r²SCAN+rVV10 predicts that the (010) surface of CdZn2Te3 [Imm2] has a surface formation energy of 0.4 J m-2.